crystal & system & theory & remark & result \\
\hline
Al on Hf's site in a stack of monoclinic HfO2(010) between TiN(001) electrodes with 3.7 more O per nm² & 3.3 Å from the electrode's outer plane at interface 1, in the monoclinic HfO2, at a site bonded to 6 O, 9.4×10¹³ per cm² & LAK & one site in one model; not checked against measurements & formation energy at the electrode's Fermi level (against fcc Al and hcp Hf) 1.47 eV \\
O vacancy in an O-enriched stack of amorphous Al$_2$O$_3$ between W(110) electrodes, 6.2 extra O per nm² & interface 1, a-Al$_2$O$_3$ side, 7.5 Å from the electrode's surface plane, site bonded to 3 Al, 8.8×10¹³ /cm² & DFT-HSE06 & one site in one model; includes a wider rearrangement of the stack; a lone defect's would differ; not checked against measurements & formation energy at the electrode's Fermi level (against O2 molecules) 5.40 eV; scavenging energy to move this site's O into the electrode (negative if favourable) (between the electrode's inner atoms) 6.16 eV; energy to move this site's O to the nearer interface (negative if favourable) 1.22 eV \\
La_Hf defect in an MIM stack of orthorhombic Hf$_{0.5}$Zr$_{0.5}$O$_2$ between TiN(111) electrodes with an excess of 5.6 O/nm² & 2.8 Å from the electrode's outer plane at interface 1, at a site bonded to 7 O, 6.3×10¹³ per cm² & DFT-HSE06 & one site in one model; run without spin; a hybrid's energy for a metal is a doubtful reference; not checked against measurements & formation energy at the electrode's Fermi level (against double hcp La and hcp Hf) -0.76 eV \\
substitutional C on the O site in the Pt(111)/m-HfO$_2$(010)/Pt(111) metal–insulator–metal stack & site coordinated to 2 Hf and 1 Pt, 1.3 Å from the electrode's surface plane at interface 1, 9.4×10¹³ cm⁻² & DFT-PBEsol & one site in one model; the defect moves or rebonds away from this site; not checked against measurements & formation energy at the electrode's Fermi level (against graphite and O2 molecules) 3.28 eV \\
Mg_Al substitution in the Mo(110)/amorphous Al$_2$O$_3$/Mo(110) sandwich containing 6.2 extra O per nm² & 2.5 Å from the electrode's outer plane at interface 1, at a site bonded to 5 O, 8.9×10¹³ per cm² & LAK & one site in one model; not checked against measurements & formation energy at the electrode's Fermi level (against hcp Mg and fcc Al) 0.40 eV \\
an O vacancy in a stack of monoclinic HfO2(001) between TaC(001) electrodes & 4.6 Å from the electrode's outer plane at interface 1, in the monoclinic HfO2, at a site bonded to 3 Hf, 7.5×10¹³ per cm² & DFT-r2SCAN & one site in one model; not checked against measurements & formation energy at the electrode's Fermi level (against O2 molecules) 6.67 eV; scavenging energy to move this site's O into the electrode (negative if favourable) (between the electrode's inner atoms) 7.88 eV; scavenging energy to move this site's O into the electrode (negative if favourable) (in a vacancy of C that the electrode already has) 3.84 eV; energy to move this site's O to the nearer interface (negative if favourable) 2.67 eV \\
N_O in an amorphous-Al$_2$O$_3$ stack with TaN(001) electrodes on both sides & site coordinated to 2 Al and 1 Ta, 2.1 Å from the electrode's surface plane at interface 1, 8.0×10¹³ cm⁻² & LAK & one site in one model; not checked against measurements & formation energy at the electrode's Fermi level (against N2 molecules and O2 molecules) 2.67 eV \\
interstitial O in a stack of amorphous SiO2 between Ru(0001) electrodes with 1.1 more O per nm² & 1.2 Å from the electrode's outer plane at interface 1, 10.5×10¹³ per cm² & LAK & one site in one model; not checked against measurements & formation energy at the electrode's Fermi level (against O2 molecules) -3.07 eV \\
a C vacancy in a stack of amorphous HfO2 between Ti3AlC(001) electrodes & 2.0 Å inside the electrode from interface 1, at a site bonded to 6 Ti, 7.2×10¹³ per cm² & DFT-HSE06 & one site in one model; run without spin; not checked against measurements & formation energy at the electrode's Fermi level (against graphite) 2.72 eV \\
O_i in a supercell of m-HfO$_2$(010) between W(110) electrode slabs & in monoclinic HfO$_2$, 10.2 Å from the outermost electrode plane at interface 2, 9.4×10¹³ cm⁻² & LAK & one site in one model; a lone defect's would differ; only one void was searched; not checked against measurements & formation energy at the electrode's Fermi level (against O2 molecules) -1.46 eV \\
Al on N's site in a stack of amorphous HfO2 and amorphous SiO2 between TiN(001) electrodes with 1.7 more O per nm² & 2.3 Å from the electrode's outer plane at interface 1 (with the amorphous HfO2), at a site bonded to 5 Ti, 8.6×10¹³ per cm² & DFT-r2SCAN & one site in one model; the defect moves or rebonds away from this site; includes another atom's leaving its site; includes a wider rearrangement of the stack; not checked against measurements & formation energy at the electrode's Fermi level (against fcc Al and N2 molecules) 3.78 eV \\
F on O's site in a stack of monoclinic ZrO2(010) between TiN(001) electrodes with 5.5 more O per nm² & 10.0 Å from the electrode's outer plane at interface 1, in the monoclinic ZrO2, at a site bonded to 3 Zr, 9.2×10¹³ per cm² & DFT-HSE06 & one site in one model; not checked against measurements & formation energy at the electrode's Fermi level (against F2 molecules and O2 molecules) -0.16 eV \\